{"formula": "tetragonal iron hemiboride (101) surface", "sg": "I4/mcm", "case": "film 6.4 angstroms in thickness", "xc": "PBE", "density of states within about 0.2 eV of the Fermi level [states/eV per atom]": 0.712, "spin polarisation near the Fermi level [%]": -28.84, "largest spin moment on one atom [μB]": 2.735}
{"formula": "monoclinic MgCd3S2Se2 (010) surface", "sg": "Cm", "case": "film 4.2 angstroms in thickness", "xc": "PBEsol", "surface energy [J/m2]": 0.35}